Computed values

formula	case	theory	remark	absolute IR intensity A per cell (E-field perpendicular to the surface) [km/mol]
hydroxylated α-cristobalite SiO2(101) (single silanols, 4.9 OH/nm²)	band of the Al-O stretch of O bonded to Al and Hf (mixed with the symmetric N-C stretch of CH3 bonded to N; Hf-O stretch of O bonded to Al and Hf; one mode per cell) at the reacting site after the step Al-O-H* + Hf(NMe2)4 → Al-O-Hf(NMe2)3* + HNMe2 (earlier: AlMe3 monomer binds at O-H and loses Me as CH4, then H2O replaces the grafted group's Me with OH, releasing CH4 (twice)), in-plane cell area of 1.6 nm²	r2SCAN+rVV10	not checked against measurements; the product may have lower forms	76